Computed values

* CF$_2$ on am-HfO$_2$ with a surface OH concentration of 6.7×10¹⁴ cm⁻², undissociated, 0.84 molecules/nm²: rev-vdW-DF2//r²SCAN+rVV10 (remark: not checked against measurements; partly dissociated, with a bond stretched by over 18%; one small patch, and a learned potential made the glass; at best metastable, as a reacted form is lower in r2SCAN+rVV10; a bond of the surface opens) E$_{ad}$ (negative values indicate attraction to the surface) -1.44 eV
* octamethylcyclotetrasiloxane adsorbed on α-cristobalite SiO2(101) with 4.9 single silanols per nm², coverage 0.61 per nm², intact: RPBE-D3//r²SCAN+rVV10 (remark: the same calculation in r2SCAN+rVV10 missed its lab check) E$_{ad}$ (negative values indicate attraction to the surface) -0.98 eV
* PhSH adsorbed on hydroxylated α-Al2O3(0001), with 15.3 bridging OH per nm², undissociated, 0.73 molecules/nm²: RPBE-D3//r²SCAN+rVV10 (remark: not checked against measurements) E$_{ad}$ (negative values indicate attraction to the surface) -0.80 eV
* atomic F adsorbed on Si(100)-(2×1), with one F on each dimer atom, adsorbate density 0.85 nm^-2: HSE06-D3//r²SCAN+rVV10 (remark: not checked against measurements; a bond of the surface opens) E$_{ad}$ (negative values indicate attraction to the surface) -3.81 eV, adsorption energy relative to ½ F$_2$ -3.04 eV